RPBE ΔSCF on r2SCAN+rVV10 geometries run on pristine platinum (111) substrate, surface Pt atom (bonded to 9 Pt, and to O of the adsorbate; level with the adsorbate-free surface's top heavy atom; one of 2 alike) beside the adsorbed product of the step H2O → OH* + H* (H2O dissociates at a bond to H), coverage 0.94 per nm² (remark: the program warned about the relaxation's electronic state; the product may have lower forms) finished: core-level Pt 4f7/2 binding energy (from the Fermi level, calibrated to one measured line) = 71.07 eV, core-level Pt 4f7/2 binding-energy shift (relative to the substrate's own line) = 0.01 eV